DFT results

## Na3SnBi2 (Cmcm)
r2SCAN+rVV10 results
width of the clear window above the lowest plasmon: 0.00 eV
width of the hyperbolic range of photon energy: 1.66 eV
chroma C*: 1
lightness L*: 87
redness a*: -1
yellowness b*: -1